{"formula": "Cu(IO3)2", "sg": "P21", "measured": "density 5.275 g/cm³ (α, monoclinic)", "xc": "r2SCAN+U+rVV10", "density ρ [g/cm3]": 5.43, "decomposition energy ΔE_d (compound minus competing phases) [meV per atom]": -57}
{"formula": "In8Mo12O47(CO)", "sg": "P1", "case": "no spin", "xc": "DFT-r2SCAN", "density ρ [g/cm3]": 3.80, "cohesive energy E_c [eV/atom]": 5.30}
{"formula": "MoSi", "sg": "P4/nmm", "case": "(103) face", "xc": "DFT-PBEsol", "work function Φ [eV]": 4.5}
{"formula": "LiCa3Co16O32", "sg": "P1", "xc": "r2SCAN+U", "density ρ [g/cm3]": 4.43, "decomposition energy ΔE_d (compound minus competing phases) [meV per atom]": 72}
{"formula": "Hf2IrN2", "sg": "I4/mmm", "xc": "r2SCAN, harmonic", "lowest zone-center optical phonon frequency from r2SCAN (imaginary modes shown as negative) [1/cm]": 110, "maximum Γ-point phonon frequency ω_max (r²SCAN, no non-analytic term correction) [1/cm]": 704, "r2SCAN frequency of the softest cell-doubling mode (imaginary shown as negative) [1/cm]": 71, "r²SCAN minimum phonon frequency (negative if imaginary, otherwise set to 0) [1/cm]": 0, "maximum phonon wavenumber at the r2SCAN level [1/cm]": 704, "phonon DOS centroid (r2SCAN) [1/cm]": 301}
{"formula": "Ag7CuGa8Se8S8", "sg": "P1", "case": "(101) face", "xc": "DFT-r2SCAN", "E_surf [J/m2]": 0.4}
{"formula": "Pb3SnO5", "sg": "P21", "xc": "r2SCAN+rVV10", "volume per atom [Å^3/atom]": 18}
{"formula": "TaNb2O6", "sg": "P4_2/mnm", "case": "neutral niobium-site vacancy (V_Nb)", "xc": "DFT-r2SCAN", "change in net spin moment caused by a single vacancy [μ_B]": 1.77}